Ga$_{8}$In$_{3}$GdF$_{36}$ [P321], pair: Ga Gd; a learned potential, in random cells that it relaxed and DFT didn't; ordering energy from a machine-learning potential, with cells relaxed by the potential rather than by DFT: 20 meV atom⁻¹
MoNb$_{5}$Te$_{4}$ [Cmmm], pair: Mo Nb; a learned potential, in random cells that it relaxed and DFT didn't; ordering energy from a machine-learning potential, with cells relaxed by the potential rather than by DFT: 21 meV atom⁻¹